Simulation summary

rev-vdW-DF2 run on N2O_ad on the iridium (111) facet already bearing Cp ligands at a surface density of 1.9 nm⁻², 1.61 nm² surface supercell (remark: the layer rearranges into a lower form than its reference) finished: shortest interfacial N–Ir bond, adsorbate N to surface Ir = 2.01 angstrom, shortest interfacial O–Ir bond, adsorbate O to surface Ir = 2.06 angstrom, intra-adsorbate N–N bond length = 1.22 angstrom, intramolecular N–O bond length of the adsorbed species = 1.36 angstrom